compound	system	theory	remark	result
V_O near the SiO2/GaN interface on the polar faces of GaN	1.2 Å into the amorphous SiO2 from interface 1, the Ga face, (0001), of GaN against SiO2, total charge +2, reaction: H in the O vacancy + H on a nearby anion → the vacancy + H2	DFT-HSE06	one path at one site in one model; not checked against measurements	activation energy of the forward reaction 0.61 eV; ETS − EFS 0.70 eV; reaction energy, ΔE -0.09 eV
Si dangling bond with one back bond each to Ge, O and Si near the SiO2/Si0.5Ge0.5(001) interface (Si0.5Ge0.5 strained to Si)	0.7 Å into the Si0.5Ge0.5 from interface 2, total charge 0, reaction: Si-H + H2O → Si-OH + H2	r²SCAN+rVV10	one path at one site in one model; an end point may not be fully relaxed; not checked against measurements	activation energy of the forward reaction 1.50 eV; ETS − EFS 1.43 eV; reaction energy, ΔE 0.07 eV
oxygen vacancy near the interface of silicon (001) with HfSiO4	0.4 Å into the amorphous HfSiO4 from interface 1, the upper (001) face of Si against HfSiO4, total charge +2, reaction: H in the O vacancy + H on a nearby anion → the vacancy + H2	DFT-r2SCAN	one path at one site in one model; the reactants have a lower arrangement; not checked against measurements	activation energy of the forward reaction 0.92 eV; reaction energy, ΔE 0.24 eV
Ga dangling bond backed by two As atoms and one O atom near the Al2O3 interface with the cation-terminated (001) face of In0.5Ga0.5As	0.5 Å into the In0.5Ga0.5As from interface 1, the upper cation-terminated (001) face of In0.5Ga0.5As against Al2O3, total charge 0, reaction: among the atoms of Ga• + NH3, a step that breaks N-H and forms Ga-H and Al-O	DFT-r2SCAN	one path at one site in one model; a more direct path may be much lower; not checked against measurements	activation energy of the forward reaction 1.58 eV
O vacancy near where SiO2 meets the (11-20) face of 4H-SiC	5.0 Å into the amorphous SiO2 from interface 1, total charge 0, reaction: Si-Si + H2 → Si-H + H-Si	RPBE	one path at one site in one model; not checked against measurements	activation energy of the forward reaction 2.09 eV; ETS − EFS 2.56 eV; reaction energy, ΔE -0.46 eV
SiO2 on Si(001) (model 3)	Si dangling bond (backed by three Si, a centre of the Pb family) near the interface, 0.9 Å into the Si from interface 1, total charge 0, reaction: Si-H + HF → Si-F + H2	RPBE	one path at one site in one model; not checked against measurements	activation energy of the forward reaction 1.40 eV
O vacancy near the HfO2/SiO2/Si0.5Ge0.5(001) interface (Si0.5Ge0.5 strained to Si)	0.3 Å into the Si0.5Ge0.5 from interface 1, the upper (001) face of Si0.5Ge0.5 against SiO2, total charge 0, reaction: Si-Si + HF → Si-F + H-Si	DFT-r2SCAN	one path at one site in one model; an end point may not be fully relaxed; more than one step, with one saddle converged; the path dips below its start; not checked against measurements	activation energy of the forward reaction 0.96 eV
threefold As with two Ga and one As neighbour, carrying a dangling bond, near the interface of Al2O3 on As-terminated GaAs(001)	1.2 Å into the GaAs from interface 1, the upper As-terminated (001) face of GaAs against Al2O3, total charge 0, reaction: As• + H2O → As-OH + H	LC-ωPBE	one path at one site in one model; the released atom ends up bonded, not free; not checked against measurements	activation energy of the forward reaction 0.95 eV; ETS − EFS 1.20 eV; reaction energy, ΔE -0.25 eV